Simulation summary

Task: estimate the rev-vdW-DF2 result for the SiH3CH3 adsorbate on the Si termination of NiSi2(111) with an existing PF3 adlayer (1.7 PF3 nm⁻²) (A = 1.15 nm²).
Answer: C-H bond length within the adsorbate 1.10 Å, C-Si bond length within the adsorbate 1.88 Å and Si-H bond length within the adsorbate 1.50 Å